First-principles data

r2SCAN+D3(BJ) gives WTiS2Se2 (P3m1) a heat of formation of -1.03 eV/atom. HSE predicts that O₄Pb₂Sn (P1) has a calculated direct gap E_g,dir of 2.992 eV. vdW-DF3-opt2 gives AlPd (Pm3̄m) (using the PdCu cell parameters) a density of states within about 0.2 eV of the Fermi energy of 0.300 states/eV per atom and a mean Fermi speed of 10.18 10⁵ m/s. GGA-PBEsol predicts that Ag₂AlTi (Cmcm) has an atomic volume of 16.2 Å³/atom. MS0 gives Cl₆RhSr (R3̄m) a heat of formation of -1.28 eV/atom. HSE predicts that K2NiSe2 (Immm) has an atomic volume of 25.9 Å³/atom. N12 predicts that GeO₈TiZr₂ (I4̄) has a heat of formation of -2.91 eV/atom. r²SCAN gives Cd₄PbS₃Te₂ (R3m) (remark: without LO-TO splitting) a highest phonon wavenumber at q = 0 (without LO–TO splitting) of 286 cm-1.